PBEsol gives monoclinic Fe₂Pd₈Al intermetallic (No. 12) a lattice constant a of 13.66 Å, a lattice constant b of 3.903 Å, a lattice constant c of 6.006 Å, a density of 10.64 g/cm³, a mean distance to the nearest neighbour of 2.625 Å and a β of the conventional cell of 105.2 °.
HISS predicts that the monoclinic silver aluminum telluride Ag₂AlTe₃(010) surface (No. 9) (13.3 Å film) (remark: doubtful: it includes the strain energy of another functional's geometry) has a surface energy of 0.4 J/m2.
LDA predicts that V(Br)× (next to 1 Ca and 2 Pb) in a sheet of calcium lead bromide Ca₂PbBr₆ (27-atom cell) (remark: doubtful) has an ionization potential of 5.0 eV.
HSE06 predicts that the orthorhombic tantalum tungsten boride TaW₂B₄(100) surface (No. 71) (7.7 Å film) has a density of states within about 0.2 eV of the Fermi level of 0.381 states/eV per atom.
HSE06 predicts that orthorhombic KCN (No. 59) has a volume of 23 Å³/atom.
SCAN+rVV10 gives the (100) surface of CaNiGe (P4/nmm) (12.4 Å film) a density of states within about 0.2 eV of the Fermi level of 0.664 states/eV per atom.
PET-MAD-S 1.6 (machine-learned potential) gives trigonal AgZnIn intermetallic (No. 156) a volume of 19 Å³/atom.
HSE06 predicts that monoclinic V₂GeO₆ (No. 12) (remark: doubtful: it includes the strain energy of another functional's geometry) has a formation energy of -2.2 eV/atom.
PBEsol predicts that monoclinic Sc₆GeTe₄S (No. 12) has a bulk modulus of 73 GPa.
optB86b-vdW gives orthorhombic zirconium tantalum germanide ZrTa₂Ge₆ (No. 21) (remark: doubtful: it includes the strain energy of another functional's geometry) a formation energy of -0.4 eV/atom.
HSE12s gives the half-Heusler ZrIrAs(110) surface (No. 216) (4.3 Å film) a computed smallest direct gap of 0.484 eV.
PBEsol gives Ge(In)× (site 2 of 2) in monoclinic In₂SnGeTe₄ (No. 10) (32-atom cell) a density of states within about 0.4 eV of the Fermi level of 0.381 states/eV per atom.
r²SCAN gives Co(Pd) in cubic francium palladium bromide Fr₂PdBr₆ (No. 225) (1 in 4) a net spin moment of the cell of 1 μB.
HSE06 predicts that the monoclinic calcium nickel germanide Ca₂Ni₂Ge(100) surface (No. 15) (8.9 Å film) (remark: doubtful: it includes the strain energy of another functional's geometry) has a surface energy of 0.9 J/m2.
PBEsol gives Pb(Tl) in tetragonal potassium thallium telluride KTlTe₂ (No. 140) (1 in 8) (remark: doubtful) a net spin moment of the cell of 0.440 μB and a largest spin moment on one atom of 0.041 μB.
HSE06 predicts that Zn(Cu)× (site 1 of 3) in trigonal Sc₃Cu₂Zn intermetallic (No. 164) (36-atom cell, from the pure elements) (remark: doubtful: it includes the strain energy of another functional's geometry) has a formation energy of -0.1 eV.